Computed values

| Formula | Symmetry | System | Functional | Calculated energy gap [eV] |
|---|---|---|---|---|
| Ag3Si | P63/mmc | - | HSE12s | 0.0 |
| ScSb2Se4Br | C2/m | - | HSE | 1.7 |
| HfPt3S8 | P-3m1 | -3% biaxial strain parallel to (0001) | optB88-vdW | 0.4 |
| Mg5O6Zn | R32 | +1% (0001) biaxial strain, out-of-plane dimension fixed | GGA-PBEsol | 2.6 |
| AgSc4Sn4Zn3 | Imm2 | - | HSE | 0.0 |
| C7Si4Sn | P1 | - | HLE17 | 0.3 |
| Co3IrZr2 | R-3m | - | r²SCAN | 0.0 |
| GaIrPdZn | F-43m | - | mBEEF | 0.0 |